[r²SCAN] monoclinic Li3Np2ZrS6 (C2/m, No. 12): maximum sphere-projected spin moment = 3.63 Bohr magnetons
[r²SCAN] orthorhombic Mg8In3Ga2 (Cmmm, No. 65): 4p orbital population per Ga atom (occupied states) = 3.9, barycentre of the filled part of the Ga 4p band referenced to the Fermi energy = -2.10 eV
[r²SCAN+U] triclinic Cu2ZnIrO6 (P1, No. 1): magnitude of the Cu spin magnetic moment with spin-orbit coupling = 0.62 Bohr magnetons, magnitude of the Ir spin magnetic moment with spin-orbit coupling = 0.85 Bohr magnetons
[r²SCAN + SOC] hexagonal Nb2Mn3Ir (P63/mmc, No. 194): magnetocrystalline anisotropy constant = 2.87 MJ/m³, magnetic anisotropy energy (MAE) = 0.53 meV per magnetic atom